Calculated properties

GaAl$_{5}$PAs$_{5}$ [No. 156], +2.4% (0001) biaxial strain, out-of-plane dimension fixed by r²SCAN => average nearest-neighbor distance ⟨d$_{NN}$⟩ 2.470 Å, min. P–1NN distance 2.400 Å, largest P–ligand distance in the first coordination shell 2.463 Å
Cd$_{4}$N$_{2}$BrI [No. 166], at the lattice parameters of Ca$_{4}$N$_{2}$BrI by r²SCAN => average nearest-neighbor distance ⟨d$_{NN}$⟩ 2.640 Å, ⟨d$_{NN}$⟩ (Cd site, 3-fold coordination) 2.438 Å
ZnTe [F-43m], -1.5% biaxial strain in the (001) plane, other dimensions held by r²SCAN => average nearest-neighbor distance ⟨d$_{NN}$⟩ 2.621 Å, min. Zn–1NN distance 2.621 Å, largest Zn–ligand distance in the first coordination shell 2.621 Å
ordered SnS$_{0.5}$Te$_{1.5}$ [No. 164], at the lattice parameters of Mo$_{2}$STe$_{3}$ by r²SCAN+rVV10 => average nearest-neighbor distance ⟨d$_{NN}$⟩ 2.870 Å, ⟨d$_{NN}$⟩ (Sn site, 6-fold coordination) 2.923 Å
Ti$_{2}$ZrVGe$_{2}$ [No. 115], -1.5% (001) biaxial strain, out-of-plane dimension fixed by r²SCAN => average nearest-neighbor distance ⟨d$_{NN}$⟩ 2.598 Å, min. Ge–1NN distance 2.601 Å, largest Ge–ligand distance in the first coordination shell 2.733 Å
Mn2CoGe [F-43m], +3% shear strain between [110] and [001] by r²SCAN (remark: doubtful: the run may have ended in a false, metastable or unconverged electronic or spin state) => average nearest-neighbor distance ⟨d$_{NN}$⟩ 2.528 Å, min. Co–1NN distance 2.515 Å, largest Co–ligand distance in the first coordination shell 2.644 Å
ScGaAl$_{2}$N$_{4}$ [No. 156], +1% [0001] uniaxial strain, lateral dimensions fixed by r²SCAN => average nearest-neighbor distance ⟨d$_{NN}$⟩ 1.939 Å, min. Al–1NN distance 1.907 Å, largest Al–ligand distance in the first coordination shell 1.944 Å
Ga$_{3}$AlN$_{3}$As [No. 156], under +2.4% shear between [1$\bar{1}$00] and [11$\bar{2}$0] by r²SCAN => average nearest-neighbor distance ⟨d$_{NN}$⟩ 2.007 Å, min. N–1NN distance 1.947 Å, largest N–ligand distance in the first coordination shell 2.020 Å